{"compound": "LiIr", "space_group": "P-6m2", "method": "DFT (PBEsol)", "resistivity at 300 K of a square wire 8 nm wide, with spin-orbit coupling [μΩ cm]": 15.5}
{"compound": "ZrTl", "space_group": "P4/mmm", "method": "DFT (PBEsol)", "resistivity at 300 K of a square wire 8 nm wide, with spin-orbit coupling [μΩ cm]": 19.8}
{"compound": "MgIr4Al3", "space_group": "Im-3m", "method": "DFT (PBEsol)", "resistivity at 300 K of a square wire 8 nm wide, with spin-orbit coupling [μΩ cm]": 21.9}